crystal	case	functional	remark	result
clean Si(001)-(2×1) with one subsurface Sn atom just below the reaction site	reaction AsH3(g) → AsH2* + H* (dissociative adsorption) at the two atoms of one dimer (bare Si and bare Si), 2.36 nm² cell	r2SCAN+rVV10	this method missed its lab check on barriers	TS energy vs. separated reactants -0.40 eV; reverse barrier 2.09 eV
Cl-segregated Mo(110)/Ti(0001) coincidence interface	one solute atom per 1.05 nm², matched at 15:14 surface cells, rotated by 0.4°, Ti strained by 1.4% and -0.6%	DFT-PBEsol	not checked against measurements; an idealized interface, with no sites tried inside the Ti; the partner has distorted; a lower, rearranged form isn't counted	ΔE_seg for the most stable segregation site, bulk Mo substitutional reference (negative = attractive) -1.61 eV
*MoOBr → *MoBr + *O over Mo(110)	-	RPBE//rev-vdW-DF2	further bonds break past the saddle	energy barrier for the surface reaction from the adsorbed initial state 0.42 eV
amorphous In-Ga oxide (In:Ga = 1:1)	O atom (neighbours Ga at 1.88 Å (which has 4 O), In at 2.06 Å (5 O), Ga at 2.17 Å (4 O); 2.84 Å from the defect) at an O vacancy holding one H (charge +1; as H on metal; the missing O was bonded to 1 In and 2 Ga; nearest metals Ga at 1.8 Å, Ga at 2.2 Å, In at 2.5 Å, Ga at 2.8 Å and In at 3.6 Å)	LAK ΔSCF on r2SCAN geometries	not checked against measurements; a learned potential made the glass; without the cell's charged background, about 0.2 eV higher per unit of positive charge	ΔBE(O 1s) relative to the O mean in the defect-free film -0.22 eV
m-ZrO2(-111) hydroxylated with 4.5 bridging OH nm⁻²	MoCl5 adsorbed on a full inhibitor layer of bis(dimethylamino)dimethylsilane (bound by SiMe2(NMe2)2 + H* → SiC4H12N* + C2H7N; 2.3 per nm²), less one molecule per cell,, 1.33 nm² cell	transition-state theory on rev-vdW-DF2//r2SCAN+rVV10	not checked against measurements; with estimated vibrations	Arrhenius parameter E_a of molecular desorption at 400 °C 2.95 eV; base-10 logarithm of the rate constant for desorption of the intact molecule in s⁻¹ at 250 °C -10.7; base-10 logarithm of the rate constant for desorption of the intact molecule in s⁻¹ at 400 °C -4.3; base-10 logarithm of the rate constant for desorption of the intact molecule in s⁻¹ at 550 °C -0.3
the gas-phase dissociation YMe2(OH)⁻ → YMe(OH)⁻ + CH3	-	ωB97M-V//ωB97X-D3(BJ)	not checked against measurements	E_diss at 0 K 2.55 eV
β-phase Si3N4 (0001) surface functionalized with OH at 6.0 groups/nm² and NH at 6.0 groups/nm²	etch step (*N)2(*NH)Si(OH) + HCl(g) → (*N)2SiCl(OH)···*NH2 (HCl adding across the Si-N back bond (to *NH)), 1.50 nm² cell	HSE06-D3(BJ)//r2SCAN+rVV10 with a CCSD(T) cluster correction	not checked against measurements; the surface is metastable, as it has a lower form	adsorption energy E_ads before reaction (negative = exothermic) -0.29 eV
the gas-phase dissociative electron attachment e⁻ + Co(allyl) → Co⁻ + allyl	-	CCSD(T)//ωB97X-D3(BJ)	not checked against measurements	thermodynamic energy threshold E_thr at 0 K 1.10 eV